Formula; System; Functional; Remark; Transition level above valence band of amorphous HfO2 (+2/+1) [eV]
interstitial H near the interface of amorphous HfO2 on amorphous SiO2; 4.0 Å into the amorphous HfO2 from interface 1, bonded to 1 O at charge +2, bonded to 3 Hf at charge -1; DFT (r2SCAN); "one site in one model; one charge is only metastable; the glass itself may hold the carrier; not converged with the cell's size; the same calculation in HSE06 missed its lab check"; -0.52